Simulation summary

At the transition-state theory on rev-vdW-DF2//r²SCAN+rVV10 level, the reaction O-H* + Ru(tmm)(CO)3 → O-Ru(CO)3(tmm·H)* (Ru(tmm)(CO)3 = tricarbonyl(trimethylenemethane)ruthenium) at a full inhibitor layer of pivalic acid (bound by tBuCOOH + OH* → C5H9O2* + H2O; 2.8 per nm²), less one molecule per cell, on amorphous SiO2 with 4.1 OH/nm² (1.45 nm² supercell, gas pressure 10 Pa) (remark: not checked against measurements; an unconfirmed saddle; one patch of a glass that a learned potential made; the product can fall back, so it assumes a further step that takes 1 s; the slab has a lower form; with estimated vibrations) shows a log10 of the net rate per site in s⁻¹, ignoring competing reactions (150 °C) of -12.5, a log10 of the net rate per site in s⁻¹, ignoring competing reactions (250 °C) of -12.1 and a log10 of the net rate per site in s⁻¹, ignoring competing reactions (350 °C) of -12.5.